Simulation summary

Crystal & Space group & Case & Theory & Remark & Result \\
\hline
α-Al$_{2}$O$_{3}$(0001) bearing 15.3 bridging OH per nm² (hydroxylated) & - & reaction O-WF5* + H2O → O-WF4(OH)* + HF (co-reactant's ligand exchange; following O-H* + WF6 → O-WF5* + HF; the grafted W is bonded to one O of the surface), 1.37 nm² cell & RPBE//r2SCAN+rVV10 & not checked against measurements; other bonds change too & net energy change from isolated reactants to isolated products 0.30 eV; energy change on going from infinitely separated reactants to surface-bound products, before any desorb -0.13 eV; ΔE for desorption of the volatile product 0.43 eV \\
ordered Hf$_{0.5}$Zr$_{0.5}$O$_{2}$ & P2$_{1}$ & Ti atom occupying a Hf lattice site, an ordered alloy & DD-RSH-CAM & a charge may not be stable; the carriers may be the host's own; a further charge may be stable; this method missed its lab check & lowest stable defect charge state -4 e \\